compound & symmetry & theory & enthalpy of formation [eV/atom] \\
\hline
Pd₂Al & Pnma, no. 62 & rev-vdW-DF2 & -0.83 \\
YPd3Pt2 & P6/mmm & PBE & -0.57 \\
ordered RbBr₀.₅Cl₀.₅ & P2₁/m, no. 11 & r2SCAN+rVV10 & -2.11 \\
YAuGe & P-6m2, no. 187 & BEEF-vdW & -0.76 \\
MnPdAs & P-62m, no. 189 & r2SCAN & -0.43 \\
Ta8Ni8GeSi7 & Pm & r2SCAN & -0.68 \\
KNbSe₂ & P6₃/mmc, no. 194 & r2SCAN+rVV10 & -1.20 \\
RbSbF₆ & R-3, no. 148 & r2SCAN+rVV10 & -2.83 \\